Formula	Space group	Case	Functional	Remark	Result
Ca3NdNi4	R-3m	-	r²SCAN	4f moments left out; the magnetic order is undecided	μ0M 0.00 T; magnitude of the spin polarisation of the Fermi-level density of states 0.0 %
ZrRhAs	F-43m	interstitial H	r2SCAN+rVV10, against HSE06's band edges	-	defect donor level below the conduction band edge 0.89 eV; acceptor energy level EA measured from the top of the valence band 0.85 eV; depth of the defect's deepest level from the nearer band edge 0.85 eV
As2O6Tl	P-31m	-	r²SCAN	-	formation energy -1.24 eV atom⁻¹
Bi2MgTiO6	I4mm	-	HSE06	-	computed Eg (direct) 3.67 eV
CuFeO5Sr2	Pmmm	-	r2SCAN+U	-	atomic volume 12.5 A^3/atom
phenakite-type AsLiO4Zn	-	-	r2SCAN+rVV10	-	formation energy -1.80 eV atom⁻¹
MoC gate on 2.8-nm-thick HfO2 and 0.4-nm-thick SiO2 with a capping plane containing 1 Al and an oxygen plane containing 1 N	-	-	LDA	-	threshold voltage Vth 0.0314 V; log10(JG) -5.36 A/cm²; effective workfunction 4.24 eV; work per unit area to separate the interface into two free surfaces 5.41 J/m^2
NTi2Zn	P6_3/mmc	compare: structure	PBEsol	-	GGA-PBEsol atomic volume 12.75 A^3/atom; E_f (PBEsol) -1.137 eV atom⁻¹
Ga-doped (10^19.4 cm⁻³) SiGe with x_Ge = 35% and a growth temperature of 400 °C	-	-	HSE (25% exact exchange in Si, 33% in Ge) defect energies in mass action	an upper limit	decimal logarithm of the compensation charge density in cm⁻³ 12
AgAsBa(0001) surface	P-6m2	-	r²SCAN	-	surface formation energy 0.79 J/m^2
BCNiTh	P4/nmm	-	r²SCAN	-	theoretical density 9.85 g/cm^3; decomposition energy (negative if stable) -47 meV/atom; cohesion energy 6.67 eV atom⁻¹; density of states at the Fermi level 0.39 per eV per atom
K26O25Si6	P3	O_{i} center	r²SCAN	-	O binding energy (one added atom) 0.98 eV; relaxation volume of one O interstitial 5.9 Å^3; ΔM_tot of the cell on adding one O atom 0.00 μB